With r²SCAN+D3(BJ), we obtain for Te substituting for S in Ag2Bi2O2SSe in P4mm (1 in 4) a substitution energy E$_{sub}$ of 0.73 eV.
With PET-OMat-S (machine-learned potential), we obtain for a copper substitutional on magnesium in MgTiZn in P4/nmm, #129 (sublattice concentration 1/8) a substitution energy E$_{sub}$ of 0.09 eV.